Simulation summary

crystal; space group; method; remark; ΔE_f [eV per atom]; experiment
CaLa2CrO6; R-3, no. 148; revPBE; -; -2.82; -
MgCuZn4O6; P3m1, no. 156; PBE; -; -1.46; -
Hf2TaS3Se3; P3m1, no. 156; PBE+rVV10L; doubtful: it includes the strain energy of another functional's geometry; -1.27; -
PtO8ICl; R3; r2SCAN+rVV10; -; 0.08; -
Pb2Bi2Te5; P-3m1, no. 164; MS2; doubtful: it includes the strain energy of another functional's geometry; -0.21; formation enthalpy -225 kJ/mol
marcasite-type ruthenium ditelluride; Pnnm, no. 58; PET-OMat-S (machine-learned potential); -; -0.32; RuTe2 (pyrite type, Pa-3): formation enthalpy -179 kJ/mol, or -0.618 eV/atom (298 K)
ordered In0.25Ga0.75Sb; P3m1, no. 156; r2SCAN; -; -0.20; -
CaBeCoGe2; P4/nmm, no. 129; PBE; -; -0.32; -